{"compound": "aminated monoclinic HfO2(001), with 3.8 bridging NH2 and 3.8 bridging OH per nm²", "system": "surface O atom (bonded to 2 Hf, and to B of the adsorbate; 0.3 Å below the adsorbate-free surface's top heavy atom) beside intact adsorbed BF3, coverage 0.95 per nm²", "method": "r2SCAN on r2SCAN+rVV10 geometries", "remark": "the surface is metastable, as it has a lower form", "Bader charge of O (ground state) [e]": -1.43, "Bader charge of O (with the core hole, counting its charge) [e]": -0.85}